DFT results

product complex of the gas-phase protolysis Pt(MeCp)(CH3)3 + HBr → Pt(CH3)3Br + MeCpH, singlet; MeCpH: 1-methylcyclopentadiene | ωB97X-D3(BJ) | Pt-C distance (bond that the reaction breaks): 2.47 Å | Pt-C Mayer bond order (bond that the reaction breaks): 0.48 | H-Br distance (bond that the reaction breaks): 5.21 Å | H-Br Mayer bond order (bond that the reaction breaks): 0.00 | Pt-Br distance (bond that the reaction forms): 2.51 Å | Pt-Br Mayer bond order (bond that the reaction forms): 0.66